Calculated properties

DFT-r2SCAN run on NbSe2F (P4/mmm) (remark: doubtful: it includes the strain energy of another functional's geometry) finished: energy per atom referenced to the Amm2 structure = -17.22 meV/atom
LAK run on PdCu2AuSn2 (I4mm) finished: mean density of states in a window of roughly ±0.2 eV centred on EF = 0.267 states/eV per atom
DFT-PBEsol run on PbAl2TiO6 (I-42m) finished: calculated electronic band gap = 1.0 eV
PW91 run on CdIBr (P4/nmm), on the lattice of PbIBr (remark: doubtful) finished: mean density of states in a window of roughly ±0.2 eV centred on EF = 0.176 states/eV per atom
PBE+D3(BJ) run on Sb4S3Se3 (P2/m) finished: average of the 6 shortest interatomic distances from the Sb site = 2.823 Å
PET-OMAD-S (machine-learned potential) run on Sc3InN4 (R-3m), pressure: 20 GPa finished: average volume per atom = 11 Å3/atom
DFT-PBEsol run on SnCd2Se2Te (P3m1), pressure: 4.5 GPa finished: unit cell dimension a = 4.068 Å, c lattice constant = 9.855 Å, mass per unit volume = 7.397 g/cm³, avg. NN distance rNN = 2.827 Å, minimum first-shell coordination distance d_min of Se = 2.780 Å, longest Se–neighbour distance in the first coordination sphere = 2.892 Å
GFN1-xTB (tight binding) run on SnSi4Ge5 (Cm), +2.4% (010) biaxial strain finished: calculated min. direct gap = 0.519 eV
EAM (force field) run on CoPtNi (Imm2), +2% (001) biaxial strain finished: average volume per atom = 12 Å3/atom
MACE-MPA-0 (machine-learned potential) run on L10 FePd finished: E − E(CuPt-type) = -61.79 meV/atom
DFT-r2SCAN run on beta-tin-type InSb (I-4m2), -1% (001) biaxial strain finished: out-of-plane strain normal to (001) = 0.762 %
DFT-PBE run on CaMgTi2P4 (P4/mmm) finished: C33 = 208.4 GPa, C44 = 40.47 GPa, νH = 0.263, longitudinal acoustic velocity (polycrystalline average) = 6.931 km s⁻¹, shear sound speed (polycrystalline) = 3.929 km s⁻¹, Debye temperature ΘD from the average sound velocity = 496.1 K